Computed values

anatase TiO$_{2}$ co-doped with 4 Sc and 4 Ta on Ti sites per 8 formula units, lowest arrangement found, stress-free by LDA (remark: the same calculation in r2SCAN+rVV10 missed its lab check; these methods wrongly put other TiO2 phases below rutile) => total energy with respect to the rutile phase 5.9 meV per formula unit
fcc Cu Σ5(310)[001] symmetric tilt grain boundary with substitutional Se, one Se atom per 0.20 nm² of boundary, pulled along its normal at 0 K with the lateral lattice held, 40-site bicrystal 3.6 Å across at its narrowest with boundaries 12 Å apart, strain counted from the clean bicrystal's length, tension positive by PBEsol => normal stress at 0% elongation -3.9 GPa, normal stress at 3% elongation 1.9 GPa, normal stress at 6% elongation 6.5 GPa, normal stress at 9% elongation 10.1 GPa, normal stress at 12% elongation 12.7 GPa, normal stress at 13.5% elongation 13.2 GPa
SiH4 adsorbed on Mo(110) precovered with 8.9 Cl per nm², 1.12 nm² cell by RPBE//rev-vdW-DF2 (remark: the same calculation in rev-vdW-DF2 missed its lab check on clean surfaces; an adsorbed state may be short-lived; it may split as it lands) => surface binding energy of the adsorbate, E$_{b}$ (negative if bound) 0.11 eV
amorphous InGaZnO4 of low density (5.53 g/cm³), O atom (bonded to 1 In and 3 Zn; 3.95 Å from the defect) at an O vacancy (charge 0; the missing O was bonded to 1 Ga and 2 Zn; nearest metals Zn at 1.7 Å, Ga at 1.9 Å, Zn at 2.5 Å, Zn at 3.3 Å and Ga at 3.8 Å) by HSE06 on r2SCAN geometries (remark: such values missed their lab check; a learned potential made the glass; it may ionize in a larger cell) => C_Q(¹⁷O) 1.94 MHz
the aqueous cleavage of the Ta-N bond of TaO(OH)2-NHTaO(OH)2 (a cluster model of the oxidised surface of a nitride of Ta) by H3PO4, 3 further explicit waters, etchant at 1 mol/L, an alternative to the lowest path found, a path on which the metal first binds the new group by ωB97M-V/C-PCM//B3LYP-D4 (remark: this method missed its lab check; the metal has fewer neighbors than in many solids, so may react far more easily than its film; the metal may hold too few waters; ωB97M-V's barriers on metals are below measured ones; forms with a further bridge, which can be much lower, were left out) => overall free-energy barrier ΔG‡ (25 °C, largest climb from the reactants or any earlier minimum) 91.4 kJ mol⁻¹
substitutional As at the Sc site 2.6 Å below the Al/Sc-terminated Al$_{3}$Sc(111) surface, As relaxes off the site by RPBE on rescaled rev-vdW-DF2 geometries (remark: the same calculation in rev-vdW-DF2 missed its lab check on pure metals) => ΔE$_{sub}$ (As from AsH$_{3}$(g) − 3/2 H$_{2}$(g), Sc to Sc(s)) 1.82 eV, seg. energy (ref. like site at depth 4.9 Å, negative favors this site) -0.65 eV
conversion of adsorbed CH$_{2}$CHCH$_{2}$ and adsorbed oxygen into adsorbed CH$_{2}$CHCH and adsorbed OH on Rh(111) by RPBE//rev-vdW-DF2 (remark: not checked against measurements) => reaction energy relative to isolated adsorbed species, without coadsorbate interactions 0.49 eV
cubic elemental tantalum [No. 229], step running along the [1$\bar{1}$0] direction on the (110) facet, unreconstructed, one layer high, from the vicinal (9 9 -2) surface with terraces 14.8 Å wide by RPBE on rescaled PBEsol geometries (remark: such dipoles came out smaller than the few measured ones) => electric dipole moment of one repeat length of step (positive for work function change ΔΦ < 0) 0.636 D
In-Ga-Zn oxide (amorphous, 5:1:6 metal atomic ratio), Zn atom (bonded to 4 O and 1 H; to 5 O without the defect; 1.96 Å from the defect) at an O vacancy holding one H (charge +1; as H on metal; the missing O was bonded to 1 In, 1 Ga and 2 Zn; nearest metals Ga at 1.8 Å, Zn at 2.0 Å, In at 2.1 Å, Zn at 2.7 Å and Zn at 3.0 Å) by LAK on r2SCAN geometries (remark: such values missed their lab check; a learned potential made the glass) => QCC C_Q for Zn-67 -12.8 MHz
4H-SiC [P63mc], interstitial Ni, 4H polytype, charge +2, spin 1, about C3v symmetry by HSE06 => spin population summed over all C atoms 0.50 electrons, spin population summed over all Ni atoms 1.30 electrons, spin population summed over all Si atoms 0.20 electrons
In-Ga-Zn oxide (amorphous, 1:3:6 metal atomic ratio), Zn atom (bonded to 4 O; 3.06 Å from the defect) at an O vacancy (charge 0; the missing O was bonded to 1 Ga and 3 Zn; nearest metals Zn at 1.5 Å, Zn at 1.6 Å, Zn at 1.9 Å, Ga at 2.6 Å and Zn at 3.1 Å) by HSE06 on r2SCAN geometries (remark: such values missed their lab check; a learned potential made the glass; includes a lasting rearrangement of the glass) => QCC C_Q for Zn-67 15.0 MHz
Ir single atom on free-standing 1L h-BN with a 5-7-7-5 Stone-Wales defect, where it lands from above, in a periodic sheet of 72 atoms by HSE06+rVV10 on r2SCAN+rVV10 geometries (remark: the atom heals the defect) => highest occupied molecular orbital (HOMO) energy with respect to the vacuum on the atom's side of the sheet -5.49 eV, E$_{LUMO}$ − E$_{vac}$ (atom side) -3.21 eV
HCl adsorbed on Si-terminated C49-TiSi2(021) (axes a < c < b) by RPBE//rev-vdW-DF2 (remark: the same calculation in rev-vdW-DF2 missed its lab check) => surface binding energy of the adsorbate, E$_{b}$ (negative if bound) -0.01 eV
amorphous indium-gallium oxide (1:1 In:Ga), In atom (with a share of the trapped electrons; neighbours O at 2.24, 2.30, 2.51 and 2.54 Å; nearest metal Ga at 3.23 Å; 3.88 Å from the defect) at interstitial H (charge -1; as a hydroxyl; nearest metals Ga at 2.4 Å, In at 2.6 Å, In at 2.7 Å, Ga at 2.8 Å and Ga at 2.9 Å) by r2SCAN (remark: a learned potential made the glass; the structure isn't a minimum in HSE06; metals trap two of the electrons, and in HSE06 such forms are almost never as stable as charge +1; includes a lasting rearrangement of the glass) => n$_{s}$(defect) − n$_{s}$(no defect) within the same atom's sphere 0.30
polar orthorhombic (Pca21) Hf0.5Zr0.5O2 with Ce on 18.8% of the cation sites, stress-free, one quasi-random Hf13Zr13Ce6O64 cell by r2SCAN+rVV10 (remark: not checked against measurements) => average high-frequency dielectric constant ε$_{∞}$ 5.29
SiHCl2 adsorbed on Si-terminated PtSi(011) (axes b < a < c) by optB88-vdW//rev-vdW-DF2 (remark: the same calculation in rev-vdW-DF2 missed its lab check) => formation energy w.r.t. HCl(g) + SiH$_{4}$(g) + H$_{2}$(g) -2.72 eV
aqueous Si(OH)$_{3}$-OSiF$_{3}$ + HF reaction (Si–O cleavage, SiO$_{2}$ cluster model), 3 further explicit waters, etchant at 1 mol/L, associative path by LC-ωPBE-D3(BJ)/SMD//B3LYP-D4 (remark: this method missed its lab check; the change with temperature is unreliable) => log10 of the Eyring rate constant per bond (s⁻¹) at 80 °C and 1 M etchant 4.3
amorphous indium-gallium oxide (2:1 In:Ga), Ga atom (bonded to 5 O; 3.05 Å from the defect) at interstitial H (charge -1; as a hydroxyl; nearest metals In at 2.4 Å, In at 2.6 Å, In at 2.7 Å, In at 2.8 Å and Ga at 3.1 Å) by LAK on r2SCAN geometries (remark: such values missed their lab check; a learned potential made the glass; metals trap two of the electrons, and in HSE06 such forms are almost never as stable as charge +1) => ⁷¹Ga quadrupole coupling constant (C_Q) 15.5 MHz
amorphous SiO2 with 4.1 OH per nm², reaction O-H* + Mo(PhEt)2 → O-Mo(PhEt)(PhEt·H)* (Mo(PhEt)2 = bis(ethylbenzene)molybdenum) at a full inhibitor layer of bis(dimethylamino)dimethylsilane (bound by SiMe2(NMe2)2 + H* → SiC4H12N* + C2H7N; 2.1 per nm²), less one molecule per cell,, 1.45 nm² cell, gas at 10 Pa by transition-state theory on optB88-vdW//r2SCAN+rVV10 (remark: not checked against measurements; a lower path may exist; a spectator ligand has slipped on or left its metal; an unconfirmed saddle; one patch of a glass that a learned potential made; the reference layer relaxed to a lower form; the slab has a lower form; with estimated vibrations) => base-10 logarithm of the per-site net rate in s⁻¹ at 150 °C, assuming no competing reactions -17.1, base-10 logarithm of the per-site net rate in s⁻¹ at 250 °C, assuming no competing reactions -14.1, base-10 logarithm of the per-site net rate in s⁻¹ at 350 °C, assuming no competing reactions -12.5
the reaction Ti(CH2)(CH3)* → Ti(CH3)* + CH2* on N/Ti-terminated TiN(100) by harmonic transition-state theory on optB88-vdW//rev-vdW-DF2 (remark: the same calculation in rev-vdW-DF2 missed its lab check on barriers) => base-10 logarithm of the forward reaction rate constant in s⁻¹ at 200 °C -9.3, base-10 logarithm of the forward reaction rate constant in s⁻¹ at 300 °C -5.4, base-10 logarithm of the forward reaction rate constant in s⁻¹ at 400 °C -2.7, log10 of the reverse rate constant in s⁻¹ at 300 °C, per site at unit coverages 11.9
the gas-phase dissociative electron attachment e⁻ + SnHBr2 → SnBr2 + H⁻ by r2SCAN-D4//ωB97X-D3(BJ) (remark: not checked against measurements) => thermochemical threshold at 0 K 0.50 eV
the gas-phase reaction Mo((CH3)3CN)2Cl2 → Mo((CH3)3CN)2Cl + Cl by optB88-vdW//PBE0-D3(BJ) (remark: not checked against measurements) => enthalpy of reaction at 298 K 422.5 kJ mol⁻¹
the gas-phase ion-pair formation e⁻ + Si(OH)(OtBu)3 → Si(OtBu)3⁺ + OH⁻ + e⁻ by B2GP-PLYP-D3(BJ)//ωB97X-D3(BJ) (remark: not checked against measurements) => thermochemical threshold at 0 K 9.37 eV
gaseous GeFI3, name: fluorotriiodogermane by PBE0-D3(BJ)//ωB97X-D3(BJ) (remark: not checked against measurements) => adiabatic ionisation energy 9.36 eV, adiabatic electron affinity (AEA) 2.59 eV